Calculated properties

Compound; Symmetry; System; Method; Remark; Result
hydrogen interstitial defect in a-In-Ga-O, In/Ga = 1/2; -; 180-atom supercell, sample 1, EF at the CBM, referenced to ½H₂; HISS; "a learned potential made the glass; the activation energy is too high, to judge by measurements"; formation plus migration energy for long-range diffusion, from the lowest-energy site, charge state +1 0.86 eV
amorphous GeSe2; -; reaction Se-Se + CH3OH → Se-OCH3 + H-Se of one molecule with one Se-Se bond, at one 2.35 Å bond picked as typical, with the attacked Se bonded to 1 Se and 1 Ge, and the leaving Se to 1 Se and 1 Ge at an angle of 97° to the bond; rev-vdW-DF2 on r2SCAN+rVV10 geometries; "not checked against measurements; a learned potential made the glass; includes a lasting rearrangement of the glass"; pre-reaction complex (PRC) formation energy from the free gas molecule and the empty glass host -0.44 eV
monoclinic HfO2; P21/c; vacancy of Hf next to a vacancy of O, on the O site with 3 Hf neighbours at a mean 2.08 Å, net spin 0 μB at charge -2 and 1 μB at charge -3, in a metastable form at charge -3; r2SCAN; "the host also self-traps holes; such energies were too low in their lab check"; vertical emission energy for recombination of a valence band hole with the defect in charge state -3 3.01 eV
amorphous oxide of In and Ga in the atomic ratio 2:1; -; In atom (bonded to 5 O at 2.03 to 2.13 Å), pristine structure from quench run 5; r2SCAN; "such values missed their lab check, which had only other elements; a learned potential made the glass"; "C_Q(¹¹⁵In) 139 MHz; EFG asymmetry parameter η 0.61"
ordered Ga₀.₇₅Al₀.₂₅P; P4̄3m; rhodium incorporated on the gallium sublattice, ordered alloy, elemental reference states for all atomic chemical potentials; HSE06; "a hybrid suits this metal reservoir poorly; not checked against measurements"; "defect formation energy at mid-gap 1.57 eV; stable charge state q at midgap EF -1 e; formation energy in the +2 charge state with the Fermi level at the valence band maximum 1.01 eV; formation energy in the -1 charge state with the Fermi level at the valence band maximum 2.72 eV; formation energy in the -2 charge state with the Fermi level at the valence band maximum 4.74 eV"
non-crystalline Al₃O₃N; -; reaction Al-O + H2 → Al-H + H-O of one molecule with one Al-O bond, at one 1.78 Å bond picked for a low product, with the attacked Al bonded to 4 O and 1 N, and the leaving O to 3 Al at angles of 131° and 134° to the bond, before the molecule comes; r2SCAN+rVV10; a learned potential made the glass; "Bader charge on the attacked Al atom 2.49 e; Bader effective charge of the departing O atom -1.66 e"
non-crystalline SnO₂; -; one Ne atom; r2SCAN on r2SCAN+rVV10 geometries; "not checked against measurements; a learned potential made the glass"; energy of solution at the energetically preferred site (w.r.t. the free gas, negative means bound, median of 5 model cells) 0.65 eV
HF-mediated In–O bond scission in the In₂O₃ model cluster In(OH)F(H₂O)-OIn(OH)₂(H₂O) in water; -; 3 added explicit waters, c(etchant) = 1 mol/L, via initial addition of the new group to the metal; ωB97M-V/SMD//B3LYP-D4; "this method missed its lab check; includes the metal's uptake of water; the metal may hold too few waters; forms with a further bridge, which can be much lower, were left out"; electronic energy change on forming the reactant complex from the isolated reactants -156.9 kJ/mol
SiGe (F-43m) with S on 3.12% of the Ge sites (7.3×10²⁰ cm⁻³); -; ordered alloy, periodic array of neutral dopants, at the undoped r2SCAN lattice, site symmetry -43m, no spin-orbit coupling; r2SCAN; "not checked against measurements; another form is close in energy, and other methods may prefer it; its carriers are neither clearly free nor bound; the conduction band edge is ill-defined"; "E(lowest split CBM level, doped) − E_CBM(undoped) -0.251 eV; spectral weight of the lowest CBM-derived level 51 %; shift of the second-lowest split CBM level upon doping 0.013 eV; fraction of conduction-band-edge spectral weight in the second lowest of the split levels 15 %; ΔE on doping (3rd-lowest sublevel of the split CB edge) 0.231 eV; spectral weight of the third-lowest CBM-derived level 32 %"
Aurivillius-phase SrBi2Ta2O9; Cmc21; Sn on Ta's site; HSE06; this charge state isn't settled; "shortest Sn–O bond length, q = +1 2.01 Å; displacement of Sn from the lattice site in charge state +1 0.06 Å; shortest Sn–O bond length, q = -1 2.00 Å; displacement of Sn from the lattice site in charge state -1 0.03 Å"
interstitial fluorine in amorphous indium gallium zinc oxide (In:Ga:Zn = 2:3:1); -; -; r2SCAN; "a learned potential made the glass; not checked against measurements; a lower hop is often missed; one hop doesn't show how mobile it is"; std. dev. over sites of the minimum single-hop F migration energy, charge state -1 0.39 eV
amorphous InGaZnO₄ (a-InGaZnO₄); -; "In atom (neighbours O at 2.09, 2.15, 2.18, 2.20, 2.23 and 2.30 Å; nearest metal Ga at 3.01 Å; 2.77 Å from the defect) at interstitial H (charge +1; as a hydroxyl; nearest metals Ga at 2.5 Å, Ga at 2.5 Å, In at 2.8 Å, In at 2.8 Å and Ga at 3.2 Å)"; HSE06 on r2SCAN geometries; "such values missed their lab check, which had only other elements; a learned potential made the glass; includes a lasting rearrangement of the glass; the sign means little, as η is near 1"; "C_Q(¹¹⁵In) -118 MHz; EFG asymmetry parameter η 0.97"